Simulation summary

When AlB7N8 (Amm2) is calculated with rev-vdW-DF2, the a-axis length is 2.571 Å, the unit-cell edge length b is 12.84 Å, the c-axis lattice parameter is 9.058 Å, the density is 2.385 g/cc and the average distance from each atom to its closest neighbor is 1.467 Å.

We ran PBEsol on CuAu-ordered In0.5Ga0.5Sb (+2% [110] uniaxial strain) and found that its a-axis length is 4.497 Å, its c-axis lattice parameter is 6.284 Å, its density is 5.595 g/cc, its average distance from each atom to its closest neighbor is 2.714 Å, its min. Sb–1NN distance is 2.683 Å and its first-shell Sb bond distance (max.) is 2.806 Å.

We ran rev-vdW-DF2 on VMoS4 (P-6m2) (+1% [1-100] uniaxial strain) and found that its a-axis length is 3.186 Å, its c-axis lattice parameter is 12.05 Å, its density is 4.341 g/cc, its average distance from each atom to its closest neighbor is 2.380 Å, its min. V–1NN distance is 2.352 Å and its first-shell V bond distance (max.) is 2.360 Å.

We ran PBEsol on ordered YSc0.5Al0.5N2 (R3m) and found that its a-axis length is 3.250 Å, its c-axis lattice parameter is 31.52 Å, its density is 5.284 g/cc, its average distance from each atom to its closest neighbor is 2.268 Å, its min. Al–1NN distance is 2.174 Å and its first-shell Al bond distance (max.) is 2.187 Å.

When ordered In0.2Ga0.8P (R3m) is calculated with PBEsol, the a-axis length is 3.905 Å, the c-axis lattice parameter is 48.01 Å, the density is 4.309 g/cc, the average distance from each atom to its closest neighbor is 2.368 Å, the min. P–1NN distance is 2.343 Å and the first-shell P bond distance (max.) is 2.537 Å.

When ordered In0.25Ga0.75N (Pm) is calculated with PBE, the a-axis length is 5.384 Å, the unit-cell edge length b is 3.301 Å, the c-axis lattice parameter is 5.754 Å, the density is 6.172 g/cc, the average distance from each atom to its closest neighbor is 1.985 Å and the interaxial angle β in the conventional cell is 90.09 deg.

When CdAg7 (Cmmm) (biaxially strained by +1% in the (010) plane) is calculated with PBEsol, the a-axis length is 5.804 Å, the unit-cell edge length b is 8.091 Å, the c-axis lattice parameter is 5.823 Å, the density is 10.54 g/cc, the average distance from each atom to its closest neighbor is 2.880 Å and the min. Ag–1NN distance is 2.877 Å.

When VWSe4 (Cmmm) is calculated with PBE, the a-axis length is 8.608 Å, the unit-cell edge length b is 8.762 Å, the c-axis lattice parameter is 3.394 Å, the density is 7.145 g/cc and the average distance from each atom to its closest neighbor is 2.483 Å.